{"compound": "scandium–copper neutral-atom pair in isolation", "system": "screened-to-unscreened ratio of the internuclear potential, for the lowest state found", "method": "scalar-relativistic r2SCAN", "remark": "not checked against measurements", "screening function (0.2 Å apart)": 0.256, "screening function (0.25 Å apart)": 0.195, "screening function (0.3 Å apart)": 0.150, "screening function (0.35 Å apart)": 0.119, "screening function (0.4 Å apart)": 0.0961, "screening function (0.45 Å apart)": 0.0790}
{"compound": "diamond cubic silicon", "system": "Cl interstitial defect (Clᵢ), minimum-energy configuration at every charge state", "method": "DD-r2SCAN", "transition level above valence band (+1/0) [eV]": 0.98, "pressure coefficient of the transition level's height above the valence band (+1/0) [meV/GPa]": -14, "pressure coefficient of the transition level's depth below the conduction band (+1/0) [meV/GPa]": -3}
{"compound": "amorphous In-Ga-Zn oxide (In:Ga:Zn = 2:1:1)", "system": "O atom (neighbours Ga at 1.87 Å (which has 5 O), In at 2.06 Å (6 O), In at 2.10 Å (5 O)), defect-free, quenched sample 3, 1 eV broadening, energy scale calibrated to ZnO's measured peak", "method": "r2SCAN with half a core hole", "remark": "such values missed their lab check; a learned potential made the glass", "onset of the O K-edge absorption (where the cross-section reaches 0.25 Mb) [eV]": 531.58, "centroid of the O K-edge absorption (over 528 to 548 eV) [eV]": 538.89, "peak energy of the O K-edge absorption (1st of 3 peaks) [eV]": 533.8, "peak energy of the O K-edge absorption (2nd of 3 peaks) [eV]": 535.8, "peak energy of the O K-edge absorption (3rd of 3 peaks) [eV]": 539.1}
{"compound": "amorphous HfO₂ with 6.7 OH per 100 Å² of surface", "system": "trichloro(cyclopentadienyl)hafnium adsorbed on a full inhibitor layer of (dimethylamino)trimethylsilane (bound by SiMe3(NMe2) + H* → SiC3H9* + C2H7N; 2.5 per nm²), 1.19 nm² periodic slab model", "method": "rev-vdW-DF2//r2SCAN+rVV10", "remark": "not checked against measurements; one patch of a glass that a learned potential made", "molecular adsorption energy (negative if bound) [eV]": -0.63}
{"compound": "β-Ga2O3", "space_group": "C2/m", "system": "Pt on Ga's site, octahedral Ga site, charge +1, no free-carrier scattering, averaged over directions", "method": "r2SCAN + T-matrix and Boltzmann transport", "remark": "this method missed its lab check on dopants that give free carriers; the defect's scattering is probably a little low", "threshold defect concentration (lowering the lattice thermal conductivity at 300 K by 10%) [cm⁻³]": 8.5e+19}
{"compound": "amorphous Al2O3 with 7.2 OH per nm²", "system": "reaction [C2H5O]* + Mo(NtBu)2(NMe2)2 → NMe2* + [C2H5O]Mo(NtBu)2(NMe2) (Mo(NtBu)2(NMe2)2 = bis(tert-butylimido)bis(dimethylamido)molybdenum) at a full inhibitor layer of ethanol (bound by EtOH + OH* → C2H5O* + H2O; 5.4 per nm²), 1.11 nm² cell, gas at 10 Pa", "method": "transition-state theory on HSE06-D3(BJ)//r2SCAN+rVV10", "remark": "not checked against measurements; crowded by its periodic images; from a constrained structure, not a true saddle; in the adsorbed product the ligand only bridges to the surface; one patch of a glass that a learned potential made; the constraint may raise the top; the products lie above the transition state; the slab has a lower form; with estimated vibrations", "log10 of the net rate per site in s⁻¹, ignoring competing reactions (150 °C)": -20.7, "log10 of the net rate per site in s⁻¹, ignoring competing reactions (250 °C)": -17.8, "log10 of the net rate per site in s⁻¹, ignoring competing reactions (350 °C)": -15.9}
{"compound": "gas-phase reaction BiHMe2 → BiMe2 + H", "method": "a collision-limit estimate on ωB97M(2)//PBE0-D3(BJ)", "remark": "not checked against measurements", "log10 of an upper bound on the high-pressure rate constant in s⁻¹ (200 °C)": -10.9, "log10 of an upper bound on the high-pressure rate constant in s⁻¹ (300 °C)": -6.2, "log10 of an upper bound on the high-pressure rate constant in s⁻¹ (400 °C)": -2.8}
{"compound": "a Si dangling bond (backed by two Si and one O) near the interface of HfO2/SiO2 on Si(001)", "system": "0.6 Å into the Si from interface 1, the upper (001) face of Si against SiO2, total charge 0, reaction: Si-H → bare Si + H in a nearby bond", "method": "RPBE", "remark": "one path at one site in one model; the same calculation in HSE06 missed its lab check", "forward barrier [eV]": 2.85}
{"compound": "gas-phase dissociation GeMeCl → GeCl + CH3", "method": "CCSD(T)//ωB97X-D3(BJ)", "remark": "not checked against measurements", "bond dissociation energy at 0 K [eV]": 2.71}
{"compound": "Pt_2 on F-terminated TiN(111), F filling every site of the next N layer", "system": "putative global minimum, including any reaction with the surface", "method": "r2SCAN+rVV10", "remark": "may include a change of the surface itself; it reacts with the surface, and a lower structure may well be missing; an idealized termination", "shortest Pt-Pt distance within the cluster [Å]": 2.59, "shortest distance to a surface Ti atom [Å]": 2.19, "net Bader charge on the cluster [e]": -1.53, "net Hirshfeld spin moment on the cluster [μB]": 0.0, "adhesion energy against the free cluster frozen in this shape (positive if bound) [eV]": 5.94}
{"compound": "gaseous InBr2(OMe2)", "system": "name: dibromo(dimethyl ether)indium", "method": "ωB97M-V//ωB97X-D3(BJ)", "remark": "not checked against measurements", "adiabatic ionization energy [eV]": 6.74}
{"compound": "heavily doped InGaZnO₄ (R3m) in which 1.4×10²¹ titanium atoms per cm³ replace 11.1% of the indium atoms", "system": "Ga/Zn layer-ordered crystal, periodic neutral dopants, pristine r2SCAN cell, no SOC", "method": "HSE06 on r2SCAN geometries", "remark": "not checked against measurements", "magnetic moment per dopant [μB]": 1, "magnetic moment on Ti [μB]": 0.88, "magnetic moment on Ti's neighbors [μB]": -0.03}
{"compound": "Ir", "space_group": "Fm-3m", "system": "free-standing 1.09 nm thick (110) film, 8 atomic layers, with 9.5 Cl atoms/nm² adsorbed in an ordered layer on the top face, 300 K, current along [001]", "method": "RPBE on rescaled r2SCAN geometries", "remark": "not checked against measurements; functionals differ widely on its moments; the adsorbed atoms are so close that they probably repel and overlap; for the clean film: a lower magnetic state may have been missed", "ratio to the clean film's ballistic conductance (along the same crystal direction)": 0.773}
{"compound": "Os₂Al₃", "space_group": "I4/mmm", "system": "off-stoichiometric, +0.2 at.% Os", "method": "PBEsol + dilute-defect thermodynamics", "remark": "the same calculation in r2SCAN missed its lab check on diffusion in compounds; uses lower magnetic states in which it wasn't relaxed", "effective activation energy at 300 °C of diffusion by the Al vacancy, formation plus migration (in the basal plane) [eV]": 2.72, "effective activation energy at 300 °C of diffusion by the Al antisite-vacancy pair, formation plus migration (in the basal plane) [eV]": 7.22, "effective activation energy at 300 °C of diffusion by the Os antisite-vacancy pair, formation plus migration (in the basal plane) [eV]": 2.59, "effective activation energy at 300 °C of diffusion by the Al interstitial, formation plus migration (in the basal plane) [eV]": 5.69}
{"compound": "Ni_6 cluster supported on a WS₂ monolayer", "system": "minimum-energy piled-up or vertical arrangement", "method": "r2SCAN+rVV10", "shortest Ni-Ni distance within the cluster [Å]": 2.24, "shortest distance to a surface S atom [Å]": 2.09, "net Bader charge on the cluster [e]": 0.87, "net Hirshfeld spin moment on the cluster [μB]": 4.0, "adhesion energy against the free cluster frozen in this shape (positive if bound) [eV]": 5.59}
{"compound": "adsorbed Mo(PF₂)₂(PF₃)₃ on Mo(110)", "method": "rev-vdW-DF2", "remark": "a bond is so stretched that an adsorbate may be little more than its pieces; some starts fell apart, so it may be short-lived", "net Bader charge on the adsorbate [e]": -1.74, "work function change on adsorption (one adsorbate per 1.75 nm²) [eV]": 0.57, "highest harmonic wavenumber of the adsorbate [cm-1]": 845}
{"compound": "amorphous multicomponent oxide with In, Ga and Zn cations in a mole ratio of 3:1:1", "system": "Zn atom (bonded to 4 O at 1.88 to 2.02 Å), defect-free quenched configuration #3", "method": "r2SCAN with semicore states", "remark": "such values missed their lab check; a learned potential made the glass", "quadrupole coupling C_Q of ⁶⁷Zn [MHz]": 20.4}
{"compound": "amorphous multicomponent oxide with In, Ga and Zn cations in a mole ratio of 3:2:1", "system": "O atom (of a hydroxyl; neighbours Zn at 2.10 Å (which has 5 O), In at 2.30 Å (5 O), In at 2.47 Å (6 O), In at 2.58 Å (6 O); H at 0.975 Å; 0.97 Å from the defect) at interstitial H (charge -1; as a hydroxyl; nearest metals Zn at 2.3 Å, Ga at 2.5 Å, In at 2.7 Å, In at 2.7 Å and In at 2.7 Å)", "method": "DFT (r2SCAN)", "remark": "not checked against measurements; a learned potential made the glass; it may ionize in a larger cell; metals trap two of the electrons, and in HSE06 such forms are almost never as stable as charge +1; includes a lasting rearrangement of the glass; without the cell's charged background, about 0.2 eV higher per unit of positive charge; with the core hole its sign may differ", "initial-state O 1s binding-energy shift (relative to its element's mean in the defect-free film) [eV]": -0.13, "initial-state O 1s binding-energy shift (relative to the same atom without the defect) [eV]": 0.19}
{"compound": "first transition state in the aqueous oxidation of the Si-As bond of SiH2(OH)-AsH2 (a cluster model of arsenic-doped silicon) by peracetic acid", "system": "3 further explicit waters, etchant at 1 mol/L, multistep oxidation; at this point: As-O forms and O-O breaks", "method": "B3LYP-D4/C-PCM", "Si-As distance (bond to the leaving group) [Å]": 2.381, "magnitude of the imaginary frequency [cm-1]": 508}
{"compound": "hydroxylated monoclinic ZrO2(-111), with 4.5 bridging OH per nm²", "system": "C atom (in CH3S; bonded to 3 H and S) of reacted MeSH (split into CH3S (on Zr) and H (on O)), coverage 0.75 per nm²", "method": "r2SCAN+rVV10", "remark": "other products may be lower", "bond length C-H [Å]": 1.09, "bond length C-S [Å]": 1.82, "height above the adsorbate-free surface's top heavy atom [Å]": 2.1}
{"compound": "pristine RuAl(110)", "system": "surface Ru atom (bonded to 6 Al and 4 Ru, and to 2 C and Ru of the adsorbate; 0.3 Å above the adsorbate-free surface's top heavy atom; one of 2 alike) beside intact adsorbed (2,4-dimethylpentadienyl)(ethylcyclopentadienyl)ruthenium, surface concentration Γ = 1.00 nm⁻²", "method": "PBEsol ΔSCF on r2SCAN+rVV10 geometries", "remark": "its lab check passed, but had no case like this; partly dissociated, with a bond stretched by over 18%; its calibration, in a metal, may not carry over", "core-level Ru 3d5/2 binding energy (from the Fermi level, calibrated to one measured line) [eV]": 279.21}
{"compound": "non-polar orthorhombic (Pbcn) HfO2 with Ti on 37.5% of the cation sites", "system": "stress-free, one quasi-random Hf20Ti12O64 cell", "method": "DFT (PBEsol)", "remark": "not checked against measurements", "energy relative to the monoclinic phase [meV per formula unit]": 51.0}
{"compound": "regular Si-Si bond near the SiO₂/Si(001) interface (model 3)", "system": "1.5 Å into Si from interface 1, site bonded to 1 O and 3 Si", "method": "DFT (r2SCAN)", "remark": "one site in one model; one charge is only metastable; the same calculation in HSE06 missed its lab check", "transition level above valence band of Si (+2/0) [eV]": -0.91}
{"compound": "a-Si₃N₄ with an areal density of 4.3 per nm² for NH₂ and 4.3 per nm² for NH", "system": "reaction [C4H7O2]* + HfCl4 → Cl* + [C4H7O2]HfCl3 at a full inhibitor layer of butanoic acid (bound by nPrCOOH + NH2* → C4H7O2* + NH3; 4.3 per nm²), less one molecule per cell,, 1.16 nm² periodic slab model", "method": "optB88-vdW//r2SCAN+rVV10", "remark": "not checked against measurements; its edge-sharing tetrahedra may be unusually reactive; one patch of a glass that a learned potential made; the slab has a lower form", "reaction energy (from the separated reactants to the adsorbed products) [eV]": -0.91, "reaction energy (from the separated reactants to the separated products) [eV]": 0.53}
{"compound": "gaseous GaF2Cl", "system": "name: chlorodifluorogallium", "method": "ωB97M-V//ωB97X-D3(BJ)", "Ga 4s share of the extra electron's orbital in the relaxed anion [%]": 42, "Ga 4p share of the extra electron's orbital in the relaxed anion [%]": 21, "F 2p share of the extra electron's orbital in the relaxed anion [%]": 14, "Cl 3p share of the extra electron's orbital in the relaxed anion [%]": 14, "share of the extra electron's orbital in the relaxed anion that lies outside the free atoms' occupied shells [%]": 8, "root-mean-square radius of the extra electron's orbital in the relaxed anion [Å]": 1.9}
{"compound": "amorphous InGaZnO4 of low density (5.53 g/cm³)", "system": "O atom (neighbours In at 2.09 Å (which has 5 O), In at 2.20 Å (5 O), In at 2.23 Å (6 O), In at 2.30 Å (6 O); 2.4 Å from the defect) at an O vacancy (charge +1; the missing O was bonded to 2 In and 2 Ga; nearest metals Ga at 1.9 Å, In at 2.1 Å, Ga at 2.5 Å, In at 2.6 Å and Ga at 3.4 Å)", "method": "DFT (r2SCAN)", "remark": "a learned potential made the glass; this form is never the stable one in HSE06", "net s spin on the atom (in its PAW sphere) [electrons]": 0.007, "net p spin on the atom (in its PAW sphere) [electrons]": 0.041}
{"compound": "splitting of chemisorbed SiH₂N(CH₃)₂ into adsorbed SiHN(CH₃)₂ and a hydrogen adatom on Si-terminated MoSi₂(112) with the tetragonal structure", "method": "optB88-vdW//rev-vdW-DF2", "remark": "the same calculation in rev-vdW-DF2 missed its lab check", "activation barrier from the adsorbed reactant [eV]": 0.75}
{"compound": "gas-phase dissociation IrMe(CO)2 → IrMe(CO) + CO", "method": "PBE0-D3(BJ)//ωB97X-D3(BJ)", "remark": "not checked against measurements", "bond dissociation energy at 0 K [eV]": 2.19}
{"compound": "electron-impact ion-pair formation from gas-phase Si₂HCl₅ producing SiCl₃⁻ and SiHCl₂⁺", "system": "parent molecule: pentachlorodisilane", "method": "B2GP-PLYP-D3(BJ)//ωB97X-D3(BJ)", "remark": "not checked against measurements", "thermochemical threshold energy at 0 K [eV]": 8.18}
{"compound": "transition state for the gas-phase silylation reaction NbF₅ + SiH₂Cl₂ → Nb(SiHCl₂)F₄ + HF", "system": "reaction path with spin multiplicity 1", "method": "ωB97X-D3(BJ)", "Nb-F distance (breaking bond) [Å]": 2.20, "Nb-F Mayer bond order (breaking bond)": 0.40, "H-Si distance (breaking bond) [Å]": 1.87, "H-Si Mayer bond order (breaking bond)": 0.30, "Nb-Si distance (forming bond) [Å]": 2.80, "Nb-Si Mayer bond order (forming bond)": 0.56}
{"compound": "uncovered (111) face of copper", "system": "N atom (bonded to 2 H and C, and to Cu of the surface) of intact adsorbed MeNH2, surface concentration Γ = 1.14 nm⁻²", "method": "PBEsol ΔSCF on r2SCAN+rVV10 geometries", "remark": "its lab check passed, but had no case like this", "core-level N 1s binding energy (from the Fermi level, calibrated to one measured line) [eV]": 399.85}
{"compound": "zinc blende GaN with compensating cation and N vacancies on 2.08% and 2.08% of their respective sites", "system": "supercell of Ga₄₇N₄₇, σ_ij = 0 for all components", "method": "r2SCAN+rVV10", "mean Bader charge of Ga [e]": 1.63, "mean Bader charge of N [e]": -1.63}